First-principles data

RhLiZnGa (Pm), [001] axis strained uniaxially by +1.5% | DFT (r2SCAN) | average transverse strain -0.346 %
FeRu5Si4 (P4/mmm) | PET-OMat-S (machine-learned potential) (remark: not the ground state; without LO-TO splitting) | highest Γ-point phonon frequency 452 1/cm
CBr3F3Ge (C2/m) | HSE06+D3 | volume 26.2 Å³ per atom
CsRbBr2I4 (R-3m) | MS0 | electron band mass 0.94 m₀
VCr5RhNi (Pmm2) | DFT-PBEsol | formation energy from the elements 0.01 eV/atom
Pt2RhCoAl4 (Cmmm) | hybrid DFT (HSE06) (remark: doubtful: it includes the strain energy of another functional's geometry) | formation energy from the elements -1.00 eV/atom
In4B2As5Sb (P3m1) | BEEF-vdW | isotropic shear modulus μ (Hill approximation) 17.10 GPa | Hill Young's modulus EH 46.10 GPa | C11 63.95 GPa | C12 44.58 GPa | C13 32.29 GPa | C33 118.1 GPa
Ni2Cu2Al3 (I4mm), under biaxial strain of -1.2% in the (001) plane | DFT-PBEsol | D(E) averaged from about 0.2 eV below to about 0.2 eV above EF 0.333 states/eV per atom | strain energy Es 1.131 meV/atom | ⟨σ∥⟩ (tension positive) -1.267 GPa